{"formula": "Pt(PF3)4 adsorbed on hydroxylated α-Al2O3(0001), with 15.3 bridging OH per nm²", "case": "coverage 0.73 per nm², intact", "xc": "r2SCAN+rVV10", "shortest non-bonded adsorbate F to surface H distance [Å]": 2.36}
{"formula": "CHF3 adsorbed at the a-Si3N4 surface with 4.3 nm⁻² NH2 and 4.3 nm⁻² NH", "case": "adsorbed without dissociation, 0.86/nm²", "xc": "r2SCAN+rVV10", "remark": "one small patch, and a learned potential made the glass; the surface is metastable, as it has a lower form", "shortest non-bonded adsorbate F to surface H distance [Å]": 2.21, "maximum adsorption-induced C–F bond length change [Å]": 0.019, "maximum adsorption-induced C–H bond length change [Å]": -0.005}
{"formula": "ReF6 on the (101) face of low-cristobalite SiO2 bearing 4.9 single silanol groups per nm²", "case": "adsorbed without dissociation, 0.61/nm²", "xc": "r2SCAN+rVV10", "shortest non-bonded adsorbate F to surface H distance [Å]": 2.26, "maximum adsorption-induced Re–F bond length change [Å]": 0.020}
{"formula": "SF6 on the TiN(111) surface passivated by 1 ML of oxygen in the next nitrogen lattice sites, a third of it O-H groups and the rest bare O", "case": "adsorbed without dissociation, 1.08/nm²", "xc": "r2SCAN+rVV10", "remark": "an idealized termination; at best metastable, as a reacted form is lower in r2SCAN+rVV10", "shortest non-bonded adsorbate F to surface H distance [Å]": 2.48, "maximum adsorption-induced S–F bond length change [Å]": -0.001}